Calculations on C₁₂H₁₄Cl₄N₂O₂U (P1̄, #2) with r2SCAN+rVV10 shifted to the HSE06 gap yield a direct optical absorption onset E_onset at 1 μm⁻¹ of 4.66 eV, a calculated absorption onset energy minus bandgap of 0.39 eV, a direct optical absorption onset E_onset at 10 μm⁻¹ of 4.73 eV, a direct optical absorption coefficient α at λ = 589 nm of 0.00 per μm and a limiting efficiency of a 0.5-micrometre-thick solar cell based on the direct absorption spectrum of 0.0 %.